molybdenum zinc nitride Mo3Zn2N (No. 213) / DFT (r2SCAN) / energy of the lowest plasmon mode: 17.22 eV